Computed values

Compound  Symmetry  Case  Theory  Remark  Result
Cs2MnVSe4  P4222, tetragonal  -  r2SCAN+rVV10  -  density 4.47 g/cm³; energy above competing phases 68 meV/atom; cohesive energy 3.75 eV/atom
In2Ge2Te5  P1, triclinic  -  r2SCAN+rVV10  -  volume 31.9 Å³ per atom
CaZrSe3  Cmcm, orthorhombic  -  r2SCAN  -  net moment 0.00 μB per atom
Nb2VCrAs4  P2/m, monoclinic  -  r2SCAN  -  volume 17.3 Å³ per atom
YNi2  Fd-3m  -  r2SCAN  -  energy of formation -0.37 eV per atom
MnN(110) surface  F-43m, cubic  -  r2SCAN  -  surface energy 1.41 J/m²
MoPNSe3  Pmc21, orthorhombic  -  r2SCAN+rVV10  -  net moment 0.00 μB per atom
YBiS3  Pnma, orthorhombic  -  r2SCAN  -  energy of formation -1.40 eV per atom
Ca4NiO5  P-3m1, trigonal  -  r2SCAN+U  -  density 3.91 g/cm³; energy above competing phases 145 meV/atom
cubic Cs3Sb  Fm-3m  (311) surface  r2SCAN+rVV10  may be polar  surface energy 0.32 J/m²
NiCuAg3  P4/nmm, tetragonal  -  r2SCAN  -  energy of formation 0.12 eV per atom
Al3SbO6  R-3, rhombohedral  -  r2SCAN+rVV10  -  density 4.44 g/cm³; energy above competing phases 29 meV/atom; cohesive energy 5.98 eV/atom
Gd2RuO5  C2/m, monoclinic  -  r2SCAN+rVV10  -  density 7.60 g/cm³; energy above competing phases 32 meV/atom; cohesive energy 6.53 eV/atom
Ti2GeO2  Cmcm  -  r2SCAN  the magnetic order is undecided  net moment 0.01 μB per atom
orthorhombic SrIrO3  -  -  r2SCAN  -  volume 12.3 Å³ per atom
LiAgSn2F10·2H2O  P1  (011) surface  r2SCAN  perhaps lowered by a distortion  surface energy 0.29 J/m²